r2SCAN+rVV10 gives the reaction MoOCl3* + H2 → MoHOCl2* + HCl on amorphous Ta2O5 with 4.7 OH per nm², carrying the product of O-H* + MoOCl4 → O-MoOCl3* + HCl (slab cell with a surface area of 1.27 nm²) (remark: one patch of a glass that a learned potential made; the precursor's own reaction is doubtful; the slab has a lower form) a dTS(H–Cl) of the bond formed in the reaction of 1.68 Å, a dTS(Mo–H) of the bond formed in the reaction of 1.93 Å, an interatomic H–H distance at the TS for a bond that breaks of 0.91 Å, a Mo–Cl separation at the saddle point for the bond that breaks of 3.05 Å, a lower bound on the imaginary frequency of the transition state of 394 cm^-1 and a zero-point energy of the transition state less that of the separated reactants of 0.11 eV.